h-BN (P63/mmc), Ir on B's site | HSE06 hybrid DFT | lowest stable charge -3 e
CuAu-ordered Ga0.5Al0.5As (P-4m2, no. 115), chromium substituting for aluminum, an ordered alloy | r2SCAN with HSE06 band edges (remark: a charge may not be stable; this method missed its lab check) | lowest stable charge -2 e
AlAs, tungsten in an interstitial position | r2SCAN with HSE06 band edges (remark: a lower state may be missing) | lowest stable charge 0.00 e
monoclinic ordered Sc0.125Al0.875N (Cm, no. 8), nickel substituting for scandium, an ordered alloy | r2SCAN with HSE06 band edges (remark: this method missed its lab check) | lowest stable charge -2 e